Computed values

With DFT-PBEsol, we obtain for BaCaSn2O6 (P4/mmm) a conduction-band effective mass of 0.19 m_e.
With mBJ, we obtain for orthorhombic MgZnIn4O8 (Amm2) a conduction-band effective mass of 0.29 m_e.
Calculations on orthorhombic CCl2F3I (Cmce) (under uniaxial strain of -1.2% in the [001] direction) with r2SCAN+D3(BJ) (remark: doubtful) yield a conduction-band effective mass of 3.69 m_e.
With DFT-PBEsol, we obtain for hexagonal KSnSb (P6_3mc) (remark: doubtful: the gap is so narrow that the bands may be inverted) a conduction-band effective mass of 0.10 m_e.
Calculations on PbPdSe2O6 (C2/c) with DFT (r2SCAN) yield a conduction-band effective mass of 1.77 m_e.
With DFT-PBEsol, we obtain for monoclinic K4InBrCl4 (Cm) (-1.2% equibiaxial strain in (001)) (remark: doubtful) a conduction-band effective mass of 0.59 m_e.
Calculations on tetragonal LiAgTlAlS4 (I-4) with DFT-PBEsol yield a conduction-band effective mass of 0.26 m_e.
With GLLB-SC, we obtain for HP1-silicon disulfide (under uniaxial strain of -3.6% in the [001] direction) a conduction-band effective mass of 0.76 m_e.
With HSE06+D3(BJ), we obtain for ScHI2 (R3m) a conduction-band effective mass of 1.02 m_e.
Experiment gives P (black phosphorus, Cmce) at ambient pressure an electron mass of 0.38 m_e (single crystal, cyclotron mass, field perpendicular to ab plane, 10.4 meV, cyclotron resonance). With rVV10, we obtain for rhombohedral phosphorus (P) (R-3m) (6 GPa) a conduction-band effective mass of 0.25 m_e.
With DFT-PBEsol, we obtain for monoclinic TaNb3N4 (Cm) a conduction-band effective mass of 0.46 m_e.
With rev-vdW-DF2, we obtain for Lu2S3 (Pnma) (on the lattice of Bi2S3) a conduction-band effective mass of 0.84 m_e.
Calculations on monoclinic Y2ZnPtO6 (C2/m) with DFT-PBEsol (remark: doubtful) yield a conduction-band effective mass of 1.59 m_e.
Calculations on monoclinic Ag2ZnGa2S5 (Cm) with DFT-PBEsol yield a conduction-band effective mass of 0.13 m_e.
With r2SCAN+D3(BJ), we obtain for C17H15NO4 (P1) (-1% biaxial strain in the (001) plane) a conduction-band effective mass of 4.52 m_e.
With DFT-PBEsol, we obtain for AgIrS2 (P-3m1) a conduction-band effective mass of 0.23 m_e.
Calculations on cubic Cs2InBiBr6 (Fm-3m) (+2% equibiaxial strain in (001)) with hybrid DFT (HSE06) yield a conduction-band effective mass of 0.22 m_e.
Calculations on C7H6ClN3O4S2 (P1) (+1% biaxial strain in the (001) plane) with r2SCAN+D3(BJ)-ATM (remark: doubtful) yield a conduction-band effective mass of 4.70 m_e.
Calculations on monoclinic bismuth tantalate (BiTaO4) (P2/c) with DFT-PBEsol (remark: doubtful) yield a conduction-band effective mass of 1.43 m_e.
Calculations on KMg4As3 (R-3m) (on the lattice of KMg4Sb3) with DFT-PBEsol (remark: doubtful: the gap is so narrow that the bands may be inverted) yield a conduction-band effective mass of 0.07 m_e.
With rVV10, we obtain for monoclinic C10F8 (P2_1/c) (under uniaxial strain of +0.8% in the [010] direction) (remark: doubtful) a conduction-band effective mass of 6.83 m_e.
Calculations on triclinic C11H17NS3 (P1) with rVV10 yield a conduction-band effective mass of 4.60 m_e.
With DFT (LDA), we obtain for monoclinic barium orthosilicate (Ba2SiO4) (P2_1/m) a conduction-band effective mass of 0.45 m_e.
With rev-vdW-DF2, we obtain for monoclinic YAlCl6 (C2) ((001) plane strained biaxially by +2%, remaining dimensions unchanged) a conduction-band effective mass of 1.15 m_e.
With DFT (LDA), we obtain for YMgAsO (P4/nmm) (remark: doubtful) a conduction-band effective mass of 0.32 m_e.
Calculations on monoclinic C4Te6 (P2_1/c) with r2SCAN+D3(BJ) yield a conduction-band effective mass of 0.58 m_e.
Calculations on rhombohedral indium fluoride (InF3) (R-3c) (-1% equibiaxial strain in (0001)) with DFT (LDA) yield a conduction-band effective mass of 0.66 m_e.
With DFT-PBEsol, we obtain for monoclinic GaAl4BP6 (Cm) (under uniaxial strain of +1% in the [010] direction) a conduction-band effective mass of 0.38 m_e.
With hybrid DFT (HSE06), we obtain for CsKZn2P2 (P-3m1) a conduction-band effective mass of 0.43 m_e.
With DFT-PBEsol, we obtain for monoclinic GaAlO3 (P2/m) a conduction-band effective mass of 0.40 m_e.
Calculations on monoclinic C4H6 (C2/m) with DFT (LDA) yield a conduction-band effective mass of 0.91 m_e.
Calculations on TiAs2O6F2 (P-3m1) with r2SCAN+D3(BJ) (remark: doubtful) yield a conduction-band effective mass of 0.97 m_e.